compound & symmetry & case & theory & remark & result \\
\hline
Rb2TeCl4I2 & I4/m & - & vdW-DF3-opt2 & - & theoretical band gap E$_{g}$ 1.92 eV \\
tetragonal silicon disulfide & I$\bar{4}$2d & - & SG4 & - & theoretical lowest direct bandgap 3.039 eV \\
Rb$_{2}$AgBi & Cmcm & - & DFT-PBEsol & doubtful & ε$_{s}$ 13.1 \\
Mn5Si & Cmmm & at 8 GPa & PBEsol+SOC & - & density of states within about 0.2 eV of the Fermi energy 1.200 states/eV per atom; maximum site-projected spin moment 2.039 μ_B; max. abs. orbital moment on a single atom 0.007 μ_B \\